formula	symmetry	system	functional	result
tetragonal HfCu$_2$(110) surface	I4/mmm, tetragonal	11.5-Å-thick slab	vdW-DF-cx	workfunction 4.4 eV
FeRhPd	P4/nmm	-	MACE-MPA-0 (machine-learned potential)	V/N 14 A^3/atom